compound  system  theory  remark  principal ²⁷Al hyperfine coupling of smallest magnitude [MHz]  intermediate-magnitude principal value of the ²⁷Al hyperfine tensor [MHz]  largest-magnitude principal component of A(²⁷Al) [MHz]
α-Al2O3  technetium at the aluminum position (Tc_Al), charge +3, spin 1/2, about C1 symmetry, nucleus: Al with 6 O at 1.79 to 2.11 Å, 2.91 Å from the atom with the most spin  hybrid DFT (HSE06)  the isotropic part lacks core polarization  15.4  15.8  20.9
AlN  palladium at the aluminum position (Pd_Al), charge +2, spin 1/2, about Cs symmetry, nucleus: Al with 4 N at 1.86 to 1.95 Å, 3.21 Å from the atom with the most spin, mean of 2 alike  hybrid DFT (HSE06)  the isotropic part lacks core polarization  6.12  6.42  9.44